First-principles data

r2SCAN run on Pd₅PtCu₆ (C2/m) finished: unscreened Drude ħω_p = 6.27 eV, unscreened plasma energy (minimum over polarisation directions) = 5.45 eV, plasmonic quality factor −ε_1/ε_2 at 633 nm = 0.64, percentage of solar radiation absorbed by an opaque slab = 30 %, light transmittance τ_v of a 10 nm layer = 26 %, width of the hyperbolic frequency range = 0.00 eV
r2SCAN run on YScSe₂ (R-3m) finished: unscreened Drude ħω_p = 5.74 eV, lowest plasmon energy = 2.69 eV, transparency bandwidth above the plasmon resonance = 0.00 eV, plasmonic quality factor −ε_1/ε_2 at 633 nm = 1.7, percentage of solar radiation absorbed by an opaque slab = 34 %, light transmittance τ_v of a 10 nm layer = 75 %